First-principles data

PBEsol on rescaled r2SCAN geometries run on tantalum arsenide (TaAs) (I41md, #109), free-standing (001) slab, 1.17 nm thick,, 8 atomic planes, different top and bottom terminations (top: Ta), ordered array of 8.4 F adatoms per nm² on the upper surface (remark: not checked against measurements) finished: fluorine adsorption energy ΔE_ads per adatom (referenced to ½ F2, negative if favorable, without zero-point correction) = -4.89 eV